## Au1 Br1 Cl2 Cs1 (I4/mmm)
r2SCAN+rVV10 results
me* in the ab plane: 0.18 m0